First-principles data

With PBEsol on r²SCAN geometries, we obtain for O on N's site at the prismatic stacking fault on (11-20) in AlN [P6_3mc] (shift vector 1/2[1-101], supercell charge +1) (remark: not checked against measurements) a segregation energy at the site closest to the fault plane (negative = bound) of -0.260 eV.
With DFT (r2SCAN), we obtain for Ta on Ag's site at the intrinsic stacking fault on (111) in Ag [Fm-3m] (remark: not checked against measurements) a segregation energy at the site closest to the fault plane (negative = bound) of 0.069 eV and an E_seg at the most stable site near the fault, negative for binding of 0.009 eV.
Calculations on interstitial He at the intrinsic stacking fault on (111) in Pt [Fm-3m] with RPBE on r²SCAN geometries (remark: not checked against measurements; may be too low, as whole planes slid) yield a segregation energy at the lowest-energy site in the fault (negative = bound) of -0.948 eV.
With RPBE on rescaled rev-vdW-DF2 geometries, we obtain for substitutional C at a top-layer Si site of the Si-terminated NiSi2(111) surface (optimized geometry has C off its nominal site) (remark: the same calculation in rev-vdW-DF2 missed its lab check on pure metals; reference state: a whole plane shifted sideways, so it may depend on the slab's size) a segregation energy relative to the equivalent site 4.6 Å below the surface (negative if this site is favored) of -0.63 eV.
Calculations on Pb on Cu's site at the intrinsic stacking fault on (111) in Cu [Fm-3m] with PBEsol on r²SCAN geometries (remark: not checked against measurements) yield a segregation energy at the site closest to the fault plane (negative = bound) of -0.105 eV.
Calculations on interstitial N at the coherent twin boundary on (112) in Mo [Im-3m] with RPBE on r²SCAN geometries (remark: not checked against measurements; may not be converged with the cell's size) yield a segregation energy at the lowest-energy site in the fault (negative = bound) of -1.267 eV.
With DFT (r2SCAN), we obtain for P on N's site at the I1 stacking fault on (0001) in GaN [P63mc] (charge 0) (remark: not checked against measurements) a segregation energy at the site closest to the fault plane (negative = bound) of -0.059 eV and a change in fault energy per 1% of sites, estimated for a dilute random solid solution of -1.3 mJ/m².
Calculations on Ga on Si's site at the intrinsic stacking fault on (111) in SiC [F-43m] (q = -1) with HSE06 on r²SCAN geometries (VASP) (remark: not checked against measurements; uncertain by about 0.01 eV from the potential step across the fault) yield a dopant segregation energy at the site closest to the fault plane, taken from the side of the polar fault with the lower dopant energy, negative values meaning segregation is favored of 0.075 eV and a dopant segregation energy at the most favorable site near the fault, taken from the side of the polar fault with the lower dopant energy, negative values meaning segregation is favored of -0.035 eV.
With DFT (r2SCAN), we obtain for W on Sc's site at the superlattice intrinsic stacking fault on (111) in ScAl3 [Pm-3m] (R = 1/3[-1-12]) (remark: not checked against measurements; the reference site may not be converged) a segregation energy at the site closest to the fault plane (negative = bound) of -0.172 eV, an E_seg at the most stable site near the fault, negative for binding of -0.180 eV and a change in fault energy per 1% of sites, estimated for a dilute random solid solution of -1.2 mJ/m².
With HSE06 on r²SCAN geometries (VASP), we obtain for interstitial Na at the antiphase boundary on (110) in GaAs [F-43m] (after sliding sideways from the ideal structure, charge +1) (remark: not checked against measurements) a segregation energy at the lowest-energy site in the fault (negative = bound) of -0.034 eV and an E_seg at the most stable site near the fault, negative for binding of -0.098 eV.
With DFT (r2SCAN), we obtain for interstitial Cu at the antiphase boundary on (110) in InP [F-43m] (after sliding sideways from the ideal structure, charge +1) (remark: not checked against measurements; the reference site may not be converged) a segregation energy at the lowest-energy site in the fault (negative = bound) of 0.003 eV and an E_seg at the most stable site near the fault, negative for binding of -0.004 eV.
Calculations on Pt on Ti's site at the stacking fault on (001) in TiSi2 [Fddd] (with a shift of 1/4[110], axes b < a < c) with PBEsol on r²SCAN geometries (remark: not checked against measurements) yield a segregation energy at the site closest to the fault plane (negative = bound) of -0.277 eV.
Calculations on Os on Ru's site at the top of the slip by 1/3[-12-10] on (10-10) in Ru [P6_3/mmc] with RPBE on r²SCAN geometries (remark: not checked against measurements) yield a segregation energy at the site closest to the fault plane (negative = bound) of 0.076 eV and an E_seg at the most stable site near the fault, negative for binding of -0.008 eV.
Calculations on O_Si in CoSi(100) (Co/Si-terminated, site depth 3.0 Å) (optimized geometry has O off its nominal site) with BEEF-vdW on rescaled rev-vdW-DF2 geometries (remark: the same calculation in rev-vdW-DF2 missed its lab check on pure metals) yield a segregation energy relative to the equivalent site 4.4 Å below the surface (negative if this site is favored) of -0.46 eV.
With HSE06 on r²SCAN geometries (VASP), we obtain for Si on P's site at the intrinsic stacking fault on (111) in AlP [F-43m] (q = -1) (remark: not checked against measurements; uncertain by about 0.005 eV from the potential step across the fault) a dopant segregation energy at the site closest to the fault plane, taken from the side of the polar fault with the lower dopant energy, negative values meaning segregation is favored of 0.014 eV and a dopant segregation energy at the most favorable site near the fault, taken from the side of the polar fault with the lower dopant energy, negative values meaning segregation is favored of -0.010 eV.
With PBEsol on r²SCAN geometries, we obtain for Sc on Ir's site at the top of the slip by 1/6[11-2] on (111) in Ir [Fm-3m] (remark: not checked against measurements) a segregation energy at the site closest to the fault plane (negative = bound) of -0.173 eV.
With RPBE on r²SCAN geometries, we obtain for Sc on Rh's site at the coherent twin boundary on (111) in Rh [Fm-3m] (remark: not checked against measurements) a segregation energy at the site closest to the fault plane (negative = bound) of -0.060 eV and an E_seg at the most stable site near the fault, negative for binding of -0.106 eV.
Calculations on Bi on Sb's site at the intrinsic stacking fault on (111) in GaSb [F-43m] (charge 0) with HSE06 on r²SCAN geometries (remark: not checked against measurements) yield a segregation energy at the site closest to the fault plane (negative = bound) of -0.004 eV and an E_seg at the most stable site near the fault, negative for binding of -0.007 eV.
With DFT (r2SCAN), we obtain for Os on W's site at the coherent twin boundary on (112) in W [Im-3m] (remark: not checked against measurements) a segregation energy at the site closest to the fault plane (negative = bound) of -0.458 eV and an E_seg at the most stable site near the fault, negative for binding of -0.545 eV.
With DFT (r2SCAN), we obtain for Be on Zn's site at the I1 stacking fault on (0001) in ZnO [P6_3mc] (q = 0) (remark: not checked against measurements) a segregation energy at the site closest to the fault plane (negative = bound) of 0.019 eV, an E_seg at the most stable site near the fault, negative for binding of 0.000 eV and a change in fault energy per 1% of sites, estimated for a dilute random solid solution of -0.6 mJ/m².
Calculations on O on Si's site at the intrinsic stacking fault on (111) in Si [Fd-3m] (charge 0) with PBEsol on rescaled r²SCAN geometries (VASP) (remark: not checked against measurements) yield a segregation energy at the site closest to the fault plane (negative = bound) of -0.048 eV.
Calculations on Te on Nb's site at the top of the slip by 1/2[1-11] on (110) in Nb [Im-3m] with RPBE on r²SCAN geometries (remark: not checked against measurements) yield a segregation energy at the site closest to the fault plane (negative = bound) of -0.204 eV.
Calculations on W in place of one N atom 0.8 Å below the N-terminated ε-TaN(10-11) surface (W relaxes off the site) with r²SCAN+rVV10 on rescaled rev-vdW-DF2 geometries (remark: the same calculation in rev-vdW-DF2 missed its lab check on pure metals; reference state: metastable, as a structure with a displaced host atom lies over 1 eV lower) yield a segregation energy relative to the equivalent site 4.8 Å below the surface (negative if this site is favored) of -6.63 eV.
Calculations on Si-terminated MnP-type RhSi(011) with In substituted for one Rh atom 0.8 Å below the surface (c > a > b cell setting, In does not stay on the site when relaxed) with BEEF-vdW on rescaled rev-vdW-DF2 geometries (remark: the same calculation in rev-vdW-DF2 missed its lab check on pure metals; reference state: a whole plane shifted sideways, so it may depend on the slab's size) yield a segregation energy relative to the equivalent site 3.3 Å below the surface (negative if this site is favored) of -1.24 eV.